## monoclinic AlAsO₄ (aluminium arsenate) (space group P2₁/c)
r²SCAN+rVV10 results
total magnetic moment per atom: 0.0 μB/atom

## LiMgZnAlS4 (space group I-4)
r²SCAN results
mean atomic volume: 20 Å^3/atom

## trigonal lithium nickel aluminum silicide Li₁₂Ni₉Al₂₆Si (space group P3̄m1)
BEEF-vdW results
mass density: 3.46 g/cm3
energy above the convex hull of competing phases: 49 meV per atom
DOS at the Fermi level: 0.17 per eV per atom

## tetragonal lanthanum copper phosphide LaCu₄P₃ (space group P4/nmm)
r²SCAN results
rigidity modulus: 59 GPa
elastic modulus: 151 GPa

## monoclinic magnesium cadmium tin telluride Mg₁₈Cd₅SnTe₂₄ (space group P2)
HSEsol results
mean atomic volume: 34 Å^3/atom

## hexagonal gallium titanium vanadium nitride GaTiV₂N₂ (space group P6₃/mmc), compare: mixture
DFT-LDA results
DFT-LDA atomic volume: 10.37 Å^3/atom
formation energy in the local density approximation: -1.392 eV atom⁻¹
highest LDA on-site magnetic moment: 0.00 Bohr magnetons

## CdZn3In2Al2As4S4 (space group Cmm2), (001) surface
r²SCAN results
remark: may be polar
surface energy σ: 1.2 J m⁻²

## HP-bismuth(III) oxide
r²SCAN results
mass density: 9.64 g/cm3
energy above the convex hull of competing phases: 35 meV per atom
cohesive energy E_c: 3.87 eV atom⁻¹
observed: Bi2O3 (P21/c): cohesive energy = 3.61 eV per atom (heats of formation); Bi2O3 (α (bismite), P21/c): density = 9.371 g/cm³ (298 K, X-ray density)

## monoclinic Na₃AuGa₄Si₈O₂₄ (space group P2)
r²SCAN results
ΔE_f: -2.6 eV atom⁻¹

## tetragonal barium gadolinium bismuth telluride Ba₂Gd₅Bi₂Te₅ (space group I4/mmm)
r²SCAN results
total magnetic moment per atom: 0.0 μB/atom

## monoclinic calcium titanium niobium nitride CaTi₂Nb₄N₁₀ (space group Cm)
r²SCAN results
mean atomic volume: 12 Å^3/atom

## KCu2BS3 (space group Pnma)
HSE06+D3 results
calculated band gap: 2.8 eV